Simulation summary

[r2SCAN+rVV10] Ir(111) with a quarter monolayer of O adsorbed at fcc hollows in a (2×2) pattern, surface Ir atom (bonded to H and 9 Ir, and to Al of the adsorbate; 1.1 Å below the adsorbate-free surface's top heavy atom) beside reacted AlHMe2 (split into CH3Al (on Ir and O), H (on Ir) and CH3 (on O)), coverage 0.98 per nm² (remark: other products may be lower): bond length Ir-H = 1.62 Å, shortest bond length Ir-Ir = 2.72 Å, longest bond length Ir-Ir = 2.77 Å, bond length Ir-Al (to the adsorbate) = 2.55 Å